DFT results

TiN (100), bare, hydridodimethylaluminium adsorbed, 1.16 nm² cell
functional: transition-state theory on r²SCAN+rVV10
remark: not checked against measurements
Arrhenius Ea for molecular desorption at 250 °C: 2.46 eV
log10 of the attempt frequency for molecular desorption in s⁻¹ at 250 °C: 19.1
log10 of the molecular desorption rate constant in s⁻¹ at 150 °C: -10.3
log10 of the molecular desorption rate constant in s⁻¹ at 250 °C: -4.6
log10 of the molecular desorption rate constant in s⁻¹ at 350 °C: -0.8
log10 of the molecular desorption rate constant in s⁻¹ at 450 °C: 1.9

CH3C(CH2)NCCH2* on Si-terminated NiSi2(111)
functional: optB88-vdW//rev-vdW-DF2
remark: the same calculation in rev-vdW-DF2 missed its lab check on binding energies
harmonic Gibbs free energy of adsorption at 10 Pa and 200 °C: -0.87 eV
harmonic Gibbs free energy of adsorption at 10 Pa and 300 °C: -0.55 eV
harmonic Gibbs free energy of adsorption at 10 Pa and 400 °C: -0.24 eV

oxygen interstitial defect in amorphous In-Ga-Zn oxide of metal composition In:Ga:Zn = 4:1:1, at a site where it rests at charge 0 as a peroxide ion, with O bonded to Ga at 1.94 Å, Zn at 2.11 Å, In at 2.47 Å, and O bonded to In at 2.25 Å, In at 2.29 Å
functional: HSE06 hybrid DFT
remark: a learned potential made the glass; not checked against measurements, and a related check on crystals missed; the RPA puts such levels lower in energy; one site in one model
charge-state transition level (0/2-) under the CBM: 0.69 eV

pristine C54 TiSi2(001), In atom (bonded to 3 C, and to 2 Si of the surface) of intact adsorbed InMe3, coverage 0.64 per nm²
functional: RPBE ΔSCF on r²SCAN+rVV10 geometries
remark: its lab check passed, but had no case like this; the thin slab distorts; the surface is metastable, as it has a lower form; its calibration, in a metal, may not carry over; at best metastable, as a reacted form is lower
In 3d5/2 binding energy (referenced to the Fermi level, calibrated to one measured line): 443.82 eV